Calculated properties

gas-phase reaction Ru(CO)4(NH3) → Ru(CO)4 + NH3
functional: PBE0-D3(BJ)
Ru-N internuclear distance to the outgoing ligand in the undissociated reactant: 2.208 angstrom
overall Wiberg-Mayer bond order between the leaving ligand and the rest of the complex: 0.32
relaxed force constant of the dissociating bond: 137 N/m
QTAIM charge of the leaving ligand in the reactant: 0.17 e
unrelaxed electronic dissociation energy: 169 kJ mol⁻¹

gas-phase reaction Ru(iPr-fmd)2 → Ru(iPr-fmd) + iPr-fmd, iPr-fmd: N,N'-diisopropylformamidinato
functional: PBE0-D3(BJ)
Ru-N internuclear distance to the outgoing ligand in the undissociated reactant: 2.078 angstrom
overall Wiberg-Mayer bond order between the leaving ligand and the rest of the complex: 0.97
QTAIM charge of the leaving ligand in the reactant: -0.49 e
unrelaxed electronic dissociation energy: 467 kJ mol⁻¹